First-principles data

## Rb3KO2 (C2/m)
r2SCAN+rVV10 results
principal EFG component Vzz at the K site: 0.51 ×10²¹ V/m²
EFG asymmetry (K): 0.50
magnitude of CQ(K): 0.739 MHz
highest K NQR frequency: 0.384 MHz